Calculated properties

At the hybrid DFT (HSE06) level, LiBaAs (P6̄m2, no. 187) ((0001) biaxial strain, ε∥ = +2.4%, ε⊥ = 0) shows a computed band gap of 1.2 eV.